{"formula": "orthorhombic Y2AgGe6", "sg": "Amm2, No. 38", "xc": "LDA", "remark": "doubtful: it includes the strain energy of another functional's geometry", "formation energy [eV per atom]": -0.40}